DFT results

1. HfZr2Ag (P4/mmm): BEEF-vdW density of states within about 0.2 eV of the Fermi energy 0.861 states/eV per atom, avg. Fermi velocity v_F 2.689 10⁵ m/s
2. beta-beryllium monoxide, uniaxial [100] strain of +4.5%: HSE06 calculated direct band gap 8.935 eV; vs measured: unstrained BeO (P63mc): band gap = 10.6 eV
3. Ba2Lu2O5 (P4/mmm), +3% biaxial strain in (001), no Poisson relaxation: PBEsol minimum optical phonon frequency ω_min at the Γ point (imaginary modes negative) -52.70 1/cm, mean clamped-ion dielectric constant 4.382, long-wavelength refractive index n_∞ averaged over polarisation directions 2.093, birefringence Δn (n_e − n_o) 0.034
4. WVS3Se (P3m1), ε_biax = +1.5% in the (0001) plane: r2SCAN+D3(BJ) minimum optical phonon frequency ω_min at the Γ point (imaginary modes negative) 30.20 1/cm
5. AgCu2I4 (I-4): HSE06 density of states within about 0.2 eV of the Fermi energy 0.664 states/eV per atom
6. CsBaSbBr6 (P312): r2SCAN calculated energy gap 3.4 eV
7. MgCd6O7 (Imm2): TM (remark: doubtful: it includes the strain energy of another functional's geometry) E_form -1.2 eV atom⁻¹
8. Sc2PtPd (P4/mmm): SCAN density of states within about 0.2 eV of the Fermi energy 0.515 states/eV per atom, avg. Fermi velocity v_F 7.428 10⁵ m/s
9. BaPt4In (F-43m): MS-PBEl calculated energy gap 0.0 eV
10. Y2AuAg (Amm2): r2SCAN V/N 24 Å3/atom
11. VFeRhPt (Pmmm), uniaxial [001] strain of +0.5%: PET-OMat-S (machine-learned potential) minimum optical phonon frequency ω_min at the Γ point (imaginary modes negative) 97.04 1/cm
12. LuBiO3 (R-3), under 2 GPa pressure: r2SCAN static dielectric constant ε_0 27